Computed values

Compound  System  Method  Remark  Harmonic wavenumber [cm-1]  Harmonic wavenumber with D in place of H [cm-1]
dimerized Si(100) slab (2×1 reconstruction, one terminal H per dimer atom)  band of the skeletal bend at Si bonded to C, two O and Si (mixed with the Si-Si stretch of Si bonded to C, two O and Si; the highest in wavenumber of 3 such; one mode per cell) at the reacting site after the step Si-H* + SiPh(OMe)3 → Si-SiPh(OMe)2* + MeOH, 1.2 nm² supercell  r2SCAN+rVV10  the product may have lower forms  546  526